When an In atom (bonded to 6 O; 3.41 Å from the defect) at interstitial H (charge -1; as a hydroxyl; nearest metals Zn at 2.6 Å, Zn at 2.7 Å, In at 2.7 Å, Ga at 3.1 Å and Ga at 3.3 Å) in amorphous InGaZnO4 is calculated with LAK on r2SCAN geometries (remark: such values missed their lab check, which had only other elements; a learned potential made the glass; metals trap two of the electrons, and in HSE06 such forms are almost never as stable as charge +1; includes a lasting rearrangement of the glass), the quadrupole coupling C_Q of ¹¹⁵In is -136 MHz.
When an In atom (bonded to 6 O at 2.08 to 2.37 Å) (the higher in coupling of 2 such) in amorphous In-Ga-O with In:Ga = 3:1 (quenched structure 3, no defects) is calculated with r²SCAN (remark: such values missed their lab check, which had only other elements; a learned potential made the glass; the sign means little, as η is near 1), the quadrupole coupling C_Q of ¹¹⁵In is 221 MHz and the field-gradient asymmetry η is 0.95.